Computed values

According to HSE06 on r2SCAN geometries, an In atom (bonded to 5 O; 3.93 Å from the defect) at interstitial H (charge -1; as H on metal; nearest metals Ga at 1.6 Å, In at 2.9 Å, Zn at 2.9 Å, In at 3.1 Å and Zn at 3.1 Å) in amorphous InGaZnO4 of low density (4.75 g/cm³) (remark: such values missed their lab check, which had only other elements; a learned potential made the glass; the structure isn't a minimum in HSE06; usually not the lowest form at this charge; includes a lasting rearrangement of the glass) has a ¹¹⁵In nuclear quadrupole coupling constant (C_Q) of -172 MHz.